Calculated properties

| formula | symmetry | system | method | remark | result |
|---|---|---|---|---|---|
| cubic boron monoarsenide | - | B-site Na (Na_B) | hybrid DFT (HSE06) | - | (−1/−2) CTL above the VBM 1.46 eV; (−1/−2) CTL below the CBM 0.37 eV |
| beta-Si3N4 | P63/m | O on N's site, on the N site with 3 Si neighbours at a mean 1.74 Å, net spin 1 μB at charge -2 and 0 μB at charge -3, in a metastable form at charge -3 | hybrid DFT (HSE06) | it has rearranged away from the named sites; one charge is never the lowest (negative U) | (−2/−3) CTL above the VBM 4.97 eV; (−2/−3) CTL below the CBM 0.80 eV |
| α-quartz silicon(IV) oxide | P3221 | N in an interstitial position (N_i), spin magnetic moments of 1 and 0 μB in charge states -2 and -3, respectively, metastable in charge state -3 | HISS | one charge is never the lowest (negative U); an unsure charge correction; this method missed its lab check | (−2/−3) CTL above the VBM 7.55 eV; (−2/−3) CTL below the CBM 1.42 eV |
| germanium-I | - | substitutional Br (Br_Ge) | DD-RSH-CAM | an unsure finite-size correction; not converged with the cell's size; spin-orbit coupling matters here, and is left out; a charge may not be stable; this method missed its lab check | acceptor ionization energy (0/−1) 0.51 eV; (0/−1) CTL below the CBM 0.20 eV |